First-principles data

Compound & System & Functional & Remark & Result \\
\hline
amorphous InGaZnO_x (In/Ga/Zn molar ratio 2/2/1) & hydroxyl's O at interstitial H (charge +1) & r²SCAN & such values missed their lab check; a learned potential made the glass; some sites include a lasting rearrangement of the glass & magnitude of the ¹⁷O quadrupole coupling constant C_Q (e²qQ/h), mean of 4 sites bonded to 3 In 4.30 MHz \\
amorphous InGaZnO_x (In/Ga/Zn molar ratio 3/2/1) & O atom (of those within 4 Å) whose 1s level changes most at an O vacancy holding one H (charge -1; with two electrons trapped on metals) & LAK on r2SCAN geometries & such values missed their lab check; a learned potential made the glass; most sites may ionize in a larger cell; some sites include a lasting rearrangement of the glass; most sites are probably less stable than at charge +1 & mean magnitude of the ¹⁷O quadrupolar coupling constant C_Q over 32 sites 3.66 MHz; lowest absolute value of C_Q(¹⁷O) across 32 sites 1.49 MHz; maximum magnitude of the ¹⁷O quadrupolar coupling constant C_Q over 32 sites 6.58 MHz; 1σ spread in the magnitude of C_Q(¹⁷O) across 32 sites 1.25 MHz; ¹⁷O C_Q magnitude (mean of the 8 sites with 2 In and 1 Ga neighbors) 4.27 MHz; magnitude of the ¹⁷O quadrupole coupling constant C_Q (e²qQ/h), mean of 3 sites bonded to 2 In, 1 Ga and 1 Zn 2.97 MHz \\
a-InGaO (In:Ga = 1:1) & hydroxyl's O at an O vacancy holding two H (charge +2) & HSE06 on r2SCAN geometries & such values missed their lab check; a learned potential made the glass; some sites aren't minima in HSE06 & mean magnitude of the ¹⁷O quadrupolar coupling constant C_Q over 8 sites 6.18 MHz; lowest absolute value of C_Q(¹⁷O) across 8 sites 5.17 MHz; maximum magnitude of the ¹⁷O quadrupolar coupling constant C_Q over 8 sites 7.53 MHz; 1σ spread in the magnitude of C_Q(¹⁷O) across 8 sites 0.91 MHz \\
amorphous In-Ga-Zn oxide (In:Ga:Zn = 4:2:3) & O atom (of those within 4 Å) whose 1s level changes most at an O vacancy (charge +2) & r²SCAN & such values missed their lab check; a learned potential made the glass; some sites aren't minima in HSE06; some sites include a lasting rearrangement of the glass & mean magnitude of the ¹⁷O quadrupolar coupling constant C_Q over 24 sites 3.42 MHz; lowest absolute value of C_Q(¹⁷O) across 24 sites 1.35 MHz; maximum magnitude of the ¹⁷O quadrupolar coupling constant C_Q over 24 sites 5.88 MHz; 1σ spread in the magnitude of C_Q(¹⁷O) across 24 sites 1.40 MHz; magnitude of the ¹⁷O quadrupole coupling constant C_Q (e²qQ/h), mean of 5 sites bonded to 2 In, 1 Ga and 1 Zn 2.19 MHz; magnitude of the ¹⁷O quadrupole coupling constant C_Q (e²qQ/h), mean of 3 sites bonded to 3 In 5.24 MHz \\
a-InGaO (In:Ga = 3:1) & O atom (of those within 4 Å) whose 1s level changes most at an O vacancy holding one H (charge -1; with two electrons trapped on metals) & HSE06 on r2SCAN geometries & such values missed their lab check; a learned potential made the glass; most sites may ionize in a larger cell; some sites aren't minima in HSE06; some sites include a lasting rearrangement of the glass; most sites are probably less stable than at charge +1 & ¹⁷O C_Q magnitude (mean of the 3 sites with 3 In and 1 Ga neighbors) 2.06 MHz \\
a-GaZnO (Ga:Zn = 1:5) & O atom (of those within 4 Å) whose 1s level changes most at interstitial H (charge -1) & r²SCAN & such values missed their lab check; a learned potential made the glass; some sites include a lasting rearrangement of the glass; most sites probably have a lower form & mean magnitude of the ¹⁷O quadrupolar coupling constant C_Q over 27 sites 3.19 MHz; lowest absolute value of C_Q(¹⁷O) across 27 sites 1.18 MHz; maximum magnitude of the ¹⁷O quadrupolar coupling constant C_Q over 27 sites 5.43 MHz; 1σ spread in the magnitude of C_Q(¹⁷O) across 27 sites 1.19 MHz; ¹⁷O C_Q magnitude (mean of the 7 sites with 1 Ga and 3 Zn neighbors) 2.67 MHz; magnitude of the ¹⁷O quadrupole coupling constant C_Q (e²qQ/h), mean of 6 sites bonded to 3 Zn 4.07 MHz \\
amorphous Ga2O3 (a-Ga2O3) & O atom (of those within 4 Å) whose 1s level changes most at an O vacancy holding two H (charge 0) & HSE06 on r2SCAN geometries & such values missed their lab check; a learned potential made the glass & mean magnitude of the ¹⁷O quadrupolar coupling constant C_Q over 8 sites 5.86 MHz; lowest absolute value of C_Q(¹⁷O) across 8 sites 4.70 MHz; maximum magnitude of the ¹⁷O quadrupolar coupling constant C_Q over 8 sites 6.78 MHz; 1σ spread in the magnitude of C_Q(¹⁷O) across 8 sites 0.69 MHz \\
amorphous In-Ga-Zn oxide (In:Ga:Zn = 1:2:1) & O atom (of those within 4 Å) whose 1s level changes most at an O vacancy holding two H (charge 0) & LAK on r2SCAN geometries & such values missed their lab check; a learned potential made the glass; some sites include a lasting rearrangement of the glass & mean magnitude of the ¹⁷O quadrupolar coupling constant C_Q over 8 sites 3.78 MHz; lowest absolute value of C_Q(¹⁷O) across 8 sites 1.79 MHz; maximum magnitude of the ¹⁷O quadrupolar coupling constant C_Q over 8 sites 5.54 MHz; 1σ spread in the magnitude of C_Q(¹⁷O) across 8 sites 1.41 MHz \\
amorphous In2O3 (a-In2O3) & hydroxyl's O at interstitial H (charge -1; with two electrons trapped on metals) & HSE06 on r2SCAN geometries & such values missed their lab check; a learned potential made the glass; most sites may ionize in a larger cell; some sites aren't minima in HSE06; most sites include a lasting rearrangement of the glass; most sites are probably less stable than at charge +1 & mean magnitude of the ¹⁷O quadrupolar coupling constant C_Q over 35 sites 5.07 MHz; lowest absolute value of C_Q(¹⁷O) across 35 sites 2.75 MHz; maximum magnitude of the ¹⁷O quadrupolar coupling constant C_Q over 35 sites 6.87 MHz; 1σ spread in the magnitude of C_Q(¹⁷O) across 35 sites 1.16 MHz; magnitude of the ¹⁷O quadrupole coupling constant C_Q (e²qQ/h), mean of 4 sites bonded to 2 In 5.93 MHz; magnitude of the ¹⁷O quadrupole coupling constant C_Q (e²qQ/h), mean of 30 sites bonded to 3 In 5.00 MHz \\
a-InZnO (In:Zn = 1:1) & O atom (of those within 4 Å) whose 1s level changes most at interstitial H (charge -1) & HSE06 on r2SCAN geometries & such values missed their lab check; a learned potential made the glass; some sites may ionize in a larger cell; some sites aren't minima in HSE06; some sites include a lasting rearrangement of the glass; most sites probably have a lower form & magnitude of the ¹⁷O quadrupole coupling constant C_Q (e²qQ/h), mean of 6 sites bonded to 3 In 4.87 MHz; ¹⁷O C_Q magnitude (mean of the 7 sites with 1 In and 3 Zn neighbors) 2.91 MHz \\
amorphous InGaZnO_x (In/Ga/Zn molar ratio 3/1/1) & hydroxyl's O at interstitial H (charge -1; with two electrons trapped on metals) & r²SCAN & such values missed their lab check; a learned potential made the glass; most sites may ionize in a larger cell; some sites aren't minima in HSE06; most sites include a lasting rearrangement of the glass; most sites are probably less stable than at charge +1 & mean magnitude of the ¹⁷O quadrupolar coupling constant C_Q over 33 sites 5.47 MHz; lowest absolute value of C_Q(¹⁷O) across 33 sites 2.80 MHz; maximum magnitude of the ¹⁷O quadrupolar coupling constant C_Q over 33 sites 7.44 MHz; 1σ spread in the magnitude of C_Q(¹⁷O) across 33 sites 1.23 MHz; magnitude of the ¹⁷O quadrupole coupling constant C_Q (e²qQ/h), mean of 9 sites bonded to 2 In 5.86 MHz; ¹⁷O C_Q magnitude (mean of the 10 sites with 2 In and 1 Zn neighbors) 5.31 MHz \\
amorphous InGaZnO_x (In/Ga/Zn molar ratio 1/3/6) & O atom (of those within 4 Å) whose 1s level changes most at an O vacancy (charge +2) & LAK on r2SCAN geometries & such values missed their lab check; a learned potential made the glass; some sites aren't minima in HSE06; most sites include a lasting rearrangement of the glass & mean magnitude of the ¹⁷O quadrupolar coupling constant C_Q over 37 sites 3.31 MHz; lowest absolute value of C_Q(¹⁷O) across 37 sites 1.48 MHz; maximum magnitude of the ¹⁷O quadrupolar coupling constant C_Q over 37 sites 5.88 MHz; 1σ spread in the magnitude of C_Q(¹⁷O) across 37 sites 1.19 MHz; ¹⁷O C_Q magnitude (mean of the 4 sites with 2 Ga and 1 Zn neighbors) 4.74 MHz; ¹⁷O C_Q magnitude (mean of the 3 sites with 2 Ga and 2 Zn neighbors) 3.28 MHz \\
amorphous In-Ga-Zn oxide (In:Ga:Zn = 2:3:1) & O atom (of those within 4 Å) whose 1s level changes most at an O vacancy holding one H (charge +1) & r²SCAN & such values missed their lab check; a learned potential made the glass; some sites include a lasting rearrangement of the glass & ¹⁷O C_Q magnitude (mean of the 3 sites with 2 In and 2 Ga neighbors) 2.72 MHz; ¹⁷O C_Q magnitude (mean of the 5 sites with 1 In and 2 Ga neighbors) 5.71 MHz; magnitude of the ¹⁷O quadrupole coupling constant C_Q (e²qQ/h), mean of 4 sites bonded to 1 In, 1 Ga and 1 Zn 4.84 MHz \\
amorphous InGaZnO_x (In/Ga/Zn molar ratio 2/1/2) & O atom (of those within 4 Å) whose 1s level changes most at an O vacancy holding one H (charge -1; with two electrons trapped on metals) & HSE06 on r2SCAN geometries & such values missed their lab check; a learned potential made the glass; most sites may ionize in a larger cell; some sites aren't minima in HSE06; some sites include a lasting rearrangement of the glass; most sites are probably less stable than at charge +1 & mean magnitude of the ¹⁷O quadrupolar coupling constant C_Q over 25 sites 3.65 MHz; lowest absolute value of C_Q(¹⁷O) across 25 sites 1.54 MHz; maximum magnitude of the ¹⁷O quadrupolar coupling constant C_Q over 25 sites 6.51 MHz; 1σ spread in the magnitude of C_Q(¹⁷O) across 25 sites 1.22 MHz; ¹⁷O C_Q magnitude (mean of the 3 sites with 3 In and 1 Zn neighbors) 2.18 MHz; magnitude of the ¹⁷O quadrupole coupling constant C_Q (e²qQ/h), mean of 3 sites bonded to 1 In, 1 Ga and 1 Zn 4.65 MHz \\